First-principles data

With the study of a defect (r2SCAN, against HSE06's band edges, with one trapped carrier's self-interaction removed), we obtain for Li substituting for Mg in Mg3Al2N4 (No. 15) a dopant's formation energy in mid-gap of 0.10 eV.

Calculations on Ga substituting for Ge in germanium disulfide (No. 14) with the study of a defect (r2SCAN+rVV10, against HSE06's band edges, with one trapped carrier's self-interaction removed) yield a dopant's formation energy in mid-gap of 0.36 eV.

Calculations on Na substituting for Ca in Ba3Ca4H12Br2 (No. 174) with the study of a defect (r2SCAN, against HSE06's band edges) yield a dopant's formation energy in mid-gap of 1.25 eV.

With the study of a defect (r2SCAN+rVV10, against HSE06's band edges, with one trapped carrier's self-interaction removed), we obtain for Sb substituting for Te in TeSe3O (No. 1) a dopant's formation energy in mid-gap of 0.06 eV.

Calculations on Sn substituting for Sb in MgSb2S4 (No. 62) with the study of a defect (r2SCAN+rVV10, against HSE06's band edges) yield a dopant's formation energy in mid-gap of 0.46 eV.

Calculations on Zn on Ga's site in NaAgGa2O4 (Pc) with the study of a defect (r2SCAN, against HSE06's band edges, with one trapped carrier's self-interaction removed) yield a dopant's formation energy in mid-gap of 1.63 eV.

Calculations on Be on Al's site in CsRbTlAlS4 (C2/c) with the study of a defect (r2SCAN, against HSE06's band edges) yield a dopant's formation energy in mid-gap of 0.75 eV.

Calculations on Li substituting for Zn in BaZn2O3 (No. 36) with the study of a defect (r2SCAN+rVV10, against HSE06's band edges, with one trapped carrier's self-interaction removed) yield a dopant's formation energy in mid-gap of 0.18 eV.

Calculations on K substituting for Ba in Ba2MgH2O2 (No. 139) with the study of a defect (r2SCAN, against HSE06's band edges) yield a dopant's formation energy in mid-gap of 1.93 eV.

With the study of a defect (r2SCAN, against HSE06's band edges), we obtain for Na on Sr's site in Sr4Bi2O9 (P21/c) a dopant's formation energy in mid-gap of 1.88 eV.

With the study of a defect (r2SCAN, against HSE06's band edges, with one trapped carrier's self-interaction removed), we obtain for Ge substituting for As in CsAlAs2S5 (No. 1) a dopant's formation energy in mid-gap of 0.91 eV.